Compound	Space group	Theory	Volume [Å³ per atom]
AlVO4	Cmcm	TM	10.7